Formula & Case & Functional & Remark & Result \\
\hline
sublimation Zn2(C14H25N2Si)2(Me)2(s) → Zn2(C14H25N2Si)2(Me)2(g) (C14H25N2Si has SMILES CC(C)C(C)(C)[Si](C)(C)[N-]Cc1ccccn1) & molecular crystal, SG P21/c, 2 f.u./primitive cell & r²SCAN-D4//rev-vdW-DF2 & the same calculation in rev-vdW-DF2 missed its lab check on differences between like compounds & ΔE$_{sub}$ (static, no vibrations) 183.0 kJ mol⁻¹; latent heat of sublimation at 298 K, estimated by subtracting 2RT from the static energy 178.1 kJ mol⁻¹; van der Waals (D4) contribution to the static-lattice sublimation energy 129.4 kJ mol⁻¹ \\
sublimation Rh2(C5HF6N2)4(MeCN)2(s) → Rh2(C5HF6N2)4(MeCN)2(g) (C5HF6N2 has SMILES FC(F)(F)c1cc(C(F)(F)F)[n-]n1) & molecular solid crystallizing in P-1, primitive cell containing 1 formula unit & r²SCAN+rVV10//rev-vdW-DF2 & the same calculation in rev-vdW-DF2 missed its lab check on differences between like compounds & ΔE$_{sub}$ (static, no vibrations) 195.8 kJ mol⁻¹; latent heat of sublimation at 298 K, estimated by subtracting 2RT from the static energy 190.9 kJ mol⁻¹ \\
sublimation 1/2 Ga2(C6H14NO)2(tBu)4(s) → GaC14H32NO(g) (C6H14NO has SMILES CC(C)(C)NCC[O-]) & molecular crystal, SG P21/c, 2 f.u./primitive cell & r²SCAN-D4//rev-vdW-DF2 & the same calculation in rev-vdW-DF2 missed its lab check on differences between like compounds & ΔE$_{sub}$ (static, no vibrations) 97.3 kJ mol⁻¹; latent heat of sublimation at 298 K, estimated by subtracting 2RT from the static energy 92.4 kJ mol⁻¹ \\
solid Al(C4H14BN2)2H (C4H14BN2 has SMILES CN(C)[BH2-]N(C)C) & molecular crystal, space group Pnn2, 2 formula units per primitive cell, an ordered model of a disordered crystal & PBE0-D4//rev-vdW-DF2 & the same calculation in rev-vdW-DF2 missed its lab check on differences between like compounds & ΔE$_{sub}$ (static, no vibrations) 93.1 kJ mol⁻¹; sublimation enthalpy ΔH$_{sub}$ at 298 K 89.6 kJ mol⁻¹; van der Waals (D4) contribution to the static-lattice sublimation energy 87.1 kJ mol⁻¹ \\